Sn7Au2Ba3 (Cmmm, orthorhombic) | r²SCAN | energy of formation -0.55 eV/atom
Pt2Pd7 (P-31m, trigonal) | r²SCAN | energy of formation -0.02 eV/atom
GaRhNiLaSb (P4/nmm, tetragonal) | r²SCAN | energy of formation -0.81 eV/atom
Ga9Pd3Ca2 (C2/c, monoclinic) | r²SCAN | energy of formation -0.58 eV/atom
VRb2I4Br2 (C2/m, monoclinic) | r2SCAN+U+rVV10 | energy of formation -1.10 eV/atom
Ba8P3NCl4 (R-3m, rhombohedral) | r2SCAN+rVV10 | energy of formation -1.88 eV/atom
Al2Ni3Mg (P4/mmm, tetragonal) | r²SCAN | energy of formation -0.51 eV/atom
InSrSi (C2/m, monoclinic) | r²SCAN | energy of formation -0.47 eV/atom
SnPd2Ba (P63/mmc, hexagonal) | r²SCAN | energy of formation -0.73 eV/atom
Zn3RuCa2 (R-3m, rhombohedral) | r²SCAN | energy of formation -0.26 eV/atom
Ba3MgRuIrO9 (P-3m1) | r²SCAN | energy of formation -2.24 eV/atom
VCaNa2Cl6 (R3, rhombohedral) | r2SCAN+U | energy of formation -2.11 eV/atom
Ag3Mg2La3 (P63/mcm, hexagonal) | r²SCAN | energy of formation -0.24 eV/atom
ZnMgCa2 (Cmcm, orthorhombic) | r²SCAN | energy of formation -0.17 eV/atom
C18H16N2PtS2 (Cc, monoclinic) | r2SCAN+rVV10 | energy of formation -0.03 eV/atom
In3TlY4 (P4/mmm, tetragonal) | r²SCAN | energy of formation -0.57 eV/atom
La6SnTe5 (C2/m) | r2SCAN+rVV10 | energy of formation -1.73 eV/atom
C8H24O12Si8 (R-3, rhombohedral) | r2SCAN+rVV10 | energy of formation -1.21 eV/atom
Cu2GaTe3 (Cc) | r2SCAN+rVV10 | energy of formation -0.24 eV/atom
Na3ReO6H2 (P21/m, monoclinic) | r²SCAN | energy of formation -1.73 eV/atom
Ti6Ra2O11N2 (Cm, monoclinic) | r²SCAN | energy of formation -3.06 eV/atom
CrCoIr2 (Pmmn) | r²SCAN | energy of formation -0.14 eV/atom
Au2Pt7Sr3 (R-3m, rhombohedral) | r²SCAN | energy of formation -0.77 eV/atom
Sr2RuO4 (I41/acd) | r²SCAN | energy of formation -2.36 eV/atom